Calculated properties

| Crystal | Symmetry | Theory | Result |
|---|---|---|---|
| W2Ru5GaB2 | #127 | r2SCAN | imaginary part of the interband dielectric function at 0.5 eV 36; imaginary part of the interband dielectric function at 0.75 eV 21; imaginary part of the interband dielectric function at 1 eV 18; imaginary part of the interband dielectric function at 1.25 eV 30; imaginary part of the interband dielectric function at 1.5 eV 32; imaginary part of the interband dielectric function at 2 eV 27 |
| Sc2AgGa | #225 | r2SCAN | unscreened free-electron (Drude) plasma energy 3.30 eV; lowest plasmon frequency 12.94 eV; fraction of incident sunlight absorbed by an opaque specimen 50 %; light transmittance τ_v of a 10 nm layer 32 %; mean interband ε″ (800–2500 nm) 27 |
| Y6As2PTe3 | #12 | r²SCAN+rVV10 | wavelength of the dip in R(λ) 700 nm; reflectance R(λ_dip) 20 % |
| Y3Au2Ga4 | #12 | r2SCAN | hyperbolic spectral bandwidth Δ(ħω) 0.00 eV; mean interband ε″ (800–2500 nm) 33 |
| CaNiSi2 | Cmcm | r2SCAN | magnitude of the Ni quadrupole coupling constant 7.55 MHz; maximum nickel nuclear quadrupole resonance (NQR) frequency 4.24 MHz |
| MgCdGe2As4 | #82 | r²SCAN+rVV10 | K/μ 2.10; longitudinal sound velocity v_L 4.57 km s⁻¹; sound velocity v_T (shear mode) 2.47 km s⁻¹; mean sound speed 2.75 km s⁻¹; θ_D 282 K; minimal lattice thermal conductivity (k_min) 0.62 W/mK |
| NbNi6Cu5 | P2/m | r2SCAN | hyperbolic spectral bandwidth Δ(ħω) 0.00 eV; mean interband ε″ (800–2500 nm) 60 |
| W2Ir3B5 | Imm2 | r2SCAN | orbital-resolved DOS at E_F for W 5d (eV⁻¹ per W atom) 0.44; orbital-resolved DOS at E_F for Ir 5d (eV⁻¹ per Ir atom) 0.42; orbital-resolved DOS at E_F for B 2p (eV⁻¹ per B atom) 0.076 |
| Sm2RuGe2 | C2/m | r2SCAN | elastic constant C44 55.2 GPa; elastic constant C55 37.4 GPa; elastic constant C66 64.0 GPa; elastic constant C15 -9.5 GPa; elastic constant C25 -1.7 GPa; elastic constant C35 7.5 GPa |
| IrBi3 | #204 | r²SCAN+rVV10 | number of electrons in occupied 5d states per Ir atom 8.2; iridium 5d band centre (filled states only, Fermi level at zero) -2.52 eV; number of electrons in occupied 6s states per Bi atom 1.8; bismuth 6s band centre (filled states only, Fermi level at zero) -10.82 eV; number of electrons in occupied 6p states per Bi atom 3.1; bismuth 6p band centre (filled states only, Fermi level at zero) -2.74 eV |
| Tm5Ru2 | #15 | r2SCAN | unscreened free-electron (Drude) plasma energy 2.00 eV; smallest principal value of unscreened ħω_p 1.67 eV; lowest plasmon frequency 12.84 eV; fraction of incident sunlight absorbed by an opaque specimen 44 %; light transmittance τ_v of a 10 nm layer 22 %; hyperbolic spectral bandwidth Δ(ħω) 0.00 eV |
| LaSc5Ag4 | P4/mmm | r2SCAN | number of electrons in occupied 4d states per Ag atom 9.7; silver 4d band centre (filled states only, Fermi level at zero) -5.35 eV |
| Sr3U4N9 | #146 | r2SCAN | electron effective mass in the ab plane 17 m_e; conduction-band effective mass along c 8.8 m_e |
| MgCu2Au6 | #12 | r2SCAN | average partial charge on magnesium by Bader partitioning 1.64 e; average partial charge on copper by Bader partitioning 0.30 e; average partial charge on gold by Bader partitioning -0.37 e |
| Tl3BiPu2Te6 | C2/m | r²SCAN+rVV10 | electric field gradient V_zz at Bi -11.4 ×10²¹ V/m²; Bi-site field-gradient asymmetry parameter 0.30; magnitude of the Bi quadrupole coupling constant 117 MHz; maximum bismuth nuclear quadrupole resonance (NQR) frequency 19.3 MHz |
| NaBrF6 | #12 | r²SCAN+rVV10 | intralayer electron effective mass 3.9 m_e; density of states effective mass for electrons 9.4 m_e; N_c at 300 K 7.2e+20 cm^-3; ΔE to next CB 0.20 eV; m_h 6.1 m_e; hole effective mass parallel to the layers 6.2 m_e |
| PaPt6In | P4/mmm | r2SCAN | electric field gradient V_zz at In 1.10 ×10²¹ V/m²; In-site field-gradient asymmetry parameter 0.00; magnitude of the In quadrupole coupling constant 20.5 MHz; maximum indium nuclear quadrupole resonance (NQR) frequency 3.41 MHz |
| C6H8AgIN2 | #2 | r²SCAN+rVV10 | density of states effective mass for electrons 3.7 m_e; N_c at 300 K 1.8e+20 cm^-3; ΔE to next CB 0.00 eV; m_h 1.6 m_e; hole DOS effective mass 4.6 m_e; valence band effective density of states N_v at 300 K 2.5e+20 cm^-3 |
| MgTi5Co4 | #123 | r2SCAN | average partial charge on magnesium by Bader partitioning 1.26 e; average partial charge on titanium by Bader partitioning 0.88 e; average partial charge on cobalt by Bader partitioning -1.41 e |
| Cr2Ru5SiB2 | #127 | r2SCAN | shortest Ru–B bond length 2.14 Å; shortest Ru–Si bond length 2.46 Å; shortest Cr–B bond length 2.53 Å |
| Mg3Al | #194 | r2SCAN | mean Bader basin volume V_Bader of Mg 9.4 Å³; mean Bader basin volume V_Bader of Al 54.2 Å³ |
| Bi | Pmmn | r²SCAN+rVV10 | N(E_F) with SOC 0.17 per eV per atom |
| TiPd6Ag | #123 | r2SCAN | CIE L* 86; a* (CIELAB colour) -1; CIE 1976 b* coordinate 1; metric chroma C*_ab 1 |
| CaNi2Cu4 | #139 | r2SCAN | ρλ along the worst axis 17.5 ×10⁻¹⁶ Ω m² |